{"compound": "the reaction cyclo[C(CCH)CCHCHCHCH]* → cyclo[C(C)CCHCHCHCH]* + CH* on Mo(110) precovered with 10.7 O per nm²", "system": "1.12 nm² cell", "method": "harmonic transition-state theory on RPBE//rev-vdW-DF2", "remark": "the layer has a lower arrangement that the search missed; the barrier may be too high, as the path starts above the reactants' lowest state; the layer rearranges into a higher form than its reference, and a lower one may exist", "300 °C reverse rate constant per site at unit coverages, log10(k/s⁻¹)": -1.2}